Task: estimate the DFT (r2SCAN) result for Mn2WN3 (Cm, no. 8).
Answer: largest atomic moment 3.64 μB, magnetisation 0.00 T and lead of parallel spins over the best other order -284 meV per magnetic atom

Q: What does DFT (r2SCAN) give for Ag3VO4 (R-3, no. 148)?
A: The calculated least direct gap is 1.16 eV.

Q: What does r2SCAN+U give for the (100) face of MnFe6In3GaTiO18 (Pnn2, no. 34)?
A: The surface energy is 1.17 J/m2.

Q: What does r2SCAN+rVV10 give for YMgAsS (P3m1, no. 156)?
A: The bulk modulus is 69 GPa.